{"formula": "TlCl", "sg": "Pm-3m", "experimental value": "hole mass 0.98 m_e (along perpendicular to [100], polaron mass, X point, perpendicular to 100, cyclotron resonance)", "xc": "GGA-PBEsol", "hole mass (harmonic mean over directions) [m_e]": 0.352}
{"formula": "Li2CdSiO4", "sg": "C2/m", "case": "-2.4% biaxial strain in the (001) plane", "xc": "GGA-PBEsol", "hole mass (harmonic mean over directions) [m_e]": 1.216, "energy relative to the unstrained cell [meV/atom]": 9.206, "mean in-plane stress, positive in tension [GPa]": -6.265}
{"formula": "ScAlO3", "sg": "Cm", "xc": "SCAN", "remark": "doubtful", "hole mass (harmonic mean over directions) [m_e]": 3.106}
{"formula": "MgPb₂S₂Se", "sg": "P3m1", "xc": "GGA-PBEsol", "hole mass (harmonic mean over directions) [m_e]": 0.212}
{"formula": "Sn₃ZrC₄", "sg": "P4̄3m", "case": "ε_[001] = +1.5%, uniaxial", "xc": "GGA-PBEsol", "remark": "doubtful", "hole mass (harmonic mean over directions) [m_e]": 0.713}
{"formula": "Pb2ZrSnO6", "sg": "Amm2", "xc": "GGA-PBEsol", "hole mass (harmonic mean over directions) [m_e]": 0.640}
{"formula": "Ga₄In₂P₅As", "sg": "Cm", "case": "ε_[100] = -3.6%, uniaxial", "xc": "revPBE", "hole mass (harmonic mean over directions) [m_e]": 0.249}
{"formula": "Sn₂ZrSiO₈", "sg": "P3m1", "case": "constrained to the TiSn₂SiO₈ lattice", "xc": "GGA-PBEsol", "hole mass (harmonic mean over directions) [m_e]": 3.736}
{"formula": "MgCdZnO3", "sg": "P3m1", "case": "-1% biaxial strain in the (0001) plane", "xc": "LDA (VWN)", "hole mass (harmonic mean over directions) [m_e]": 1.107}
{"formula": "LaB₂O₄Cl", "sg": "P1̄", "case": "at a pressure of 8 GPa", "xc": "LDA", "remark": "doubtful", "hole mass (harmonic mean over directions) [m_e]": 1.897}
{"formula": "defect chalcopyrite zinc gallium selenide", "case": "under +1.5% shear between [110] and [001]", "xc": "optB88-vdW", "hole mass (harmonic mean over directions) [m_e]": 0.281, "energy relative to the unstrained cell [meV/atom]": 0.671, "shear stress [GPa]": 0.535}
{"formula": "ordered Sc₀.₆In₀.₄N", "sg": "I4/mmm", "xc": "PW91", "hole mass (harmonic mean over directions) [m_e]": 0.490}
{"formula": "ordered W₀.₂₅Mo₀.₇₅S₂", "sg": "Imm2", "case": "-2% (010) biaxial strain", "xc": "vdW-DF-C09", "hole mass (harmonic mean over directions) [m_e]": 0.795}
{"formula": "In2GaAlP4", "sg": "P-4m2", "case": "+0.5% biaxial strain in the (001) plane", "xc": "r²SCAN", "hole mass (harmonic mean over directions) [m_e]": 0.243, "energy relative to the unstrained cell [meV/atom]": 0.376, "mean in-plane stress, positive in tension [GPa]": 0.563}
{"formula": "ordered Cd₀.₅Zn₀.₅Te", "sg": "P4̄m2", "case": "+2.4% (110) biaxial strain", "xc": "GGA-PBE", "hole mass (harmonic mean over directions) [m_e]": 0.156, "energy relative to the unstrained cell [meV/atom]": 4.864, "mean in-plane stress, positive in tension [GPa]": 0.985}
{"formula": "Al₃YLa₂O₉", "sg": "P4/mmm", "case": "+1.5% (001) biaxial strain", "xc": "LAK", "remark": "doubtful", "hole mass (harmonic mean over directions) [m_e]": 0.955}
{"formula": "HfSi2N4", "sg": "P21/m", "case": "on the lattice of GeSi2N4", "xc": "GGA-PBEsol", "hole mass (harmonic mean over directions) [m_e]": 1.509}
{"formula": "gallium telluride", "case": "sheet", "xc": "r²SCAN", "hole mass (harmonic mean over directions) [m_e]": 1.731}
{"formula": "Mo₂Nb₂O₁₁", "sg": "R3̄m", "xc": "PBE+D3(BJ)", "remark": "doubtful", "hole mass (harmonic mean over directions) [m_e]": 2.362}
{"formula": "Mg₄GeSiO₈", "sg": "P3m1", "case": "under uniaxial strain of +1.6% in the [0001] direction, other dimensions fixed", "xc": "WC", "hole mass (harmonic mean over directions) [m_e]": 3.926}
{"formula": "Cs₂Rb₂Se₃S₃", "sg": "Cm", "xc": "PBE+D3(BJ)", "remark": "doubtful", "hole mass (harmonic mean over directions) [m_e]": 2.957}
{"formula": "Ti₂AgLaO₆", "sg": "P4/mmm", "xc": "PBEsol+U", "remark": "doubtful", "hole mass (harmonic mean over directions) [m_e]": 1.466}
{"formula": "AgBr", "sg": "Cmcm", "experimental value": "AgBr (Fm-3m): hole mass 1.1 m_e (polaron mass, cyclotron resonance)", "xc": "r²SCAN", "hole mass (harmonic mean over directions) [m_e]": 0.779}
{"formula": "ordered SnS₁.₇₅Se₀.₂₅", "sg": "P3m1", "case": "ε_[0001] = +3%, uniaxial", "xc": "PBEsol+D3(BJ)", "hole mass (harmonic mean over directions) [m_e]": 0.517}
{"formula": "Zr₂SnBaO₆", "sg": "I4̄2m", "xc": "GGA-PBEsol", "remark": "doubtful", "hole mass (harmonic mean over directions) [m_e]": 1.104}
{"formula": "ordered ZnS₀.₅Se₀.₅", "sg": "P3m1", "xc": "GGA-PBEsol", "hole mass (harmonic mean over directions) [m_e]": 0.354}
{"formula": "aluminum arsenide", "case": "ε_[111] = +0.75%, uniaxial", "xc": "GGA-PBE", "hole mass (harmonic mean over directions) [m_e]": 0.224, "energy relative to the unstrained cell [meV/atom]": 0.493, "uniaxial stress, positive in tension [GPa]": 0.910}
{"formula": "lithium metasilicate", "sg": "Cmc2₁", "xc": "GGA-PBEsol", "hole mass (harmonic mean over directions) [m_e]": 2.357}
{"formula": "ScGaCaN₂", "sg": "R3m", "xc": "GGA-PBE", "remark": "doubtful", "hole mass (harmonic mean over directions) [m_e]": 1.413}
{"formula": "ZrAg₂BaTe₄", "sg": "Cmm2", "case": "at a pressure of 4 GPa", "xc": "GGA-PBE", "hole mass (harmonic mean over directions) [m_e]": 0.457}
{"formula": "Mg4S3Te", "sg": "Cm", "xc": "revPBE", "remark": "doubtful", "hole mass (harmonic mean over directions) [m_e]": 0.652}
{"formula": "matlockite-type SrFCl", "xc": "revPBE", "hole mass (harmonic mean over directions) [m_e]": 1.548}